Calculated properties

GGA-PBEsol predicts that Li6 N8 Nb1 Pb4 Ta1 (C2) has a mean distance from the Pb site to its 16 nearest neighbours of 3.125 Å.